BaPoO3 in Pm-3m by r²SCAN+rVV10 → D_calc 7.69 g/cc, E_compound − E_competing phases 24 meV per atom, crystal binding energy relative to isolated atoms 4.65 eV per atom, total density of states (TDOS) at E_F 0.00 per eV per atom
double perovskite InAgCs₂F₆ by HSE06 → high-frequency dielectric constant 2.35, lowest zone-center optical phonon frequency 57 cm⁻¹, highest Γ-point phonon frequency including LO–TO splitting 491 cm⁻¹